Simulation summary

cubic HfSiO4 (#216), -2.25% biaxial strain in the (001) plane, other dimensions held; GW (G0W0@PBE); calculated energy band gap: 7.01 eV; vs observed: unstrained HfSiO4 (amorphous): band gap = 6.0 eV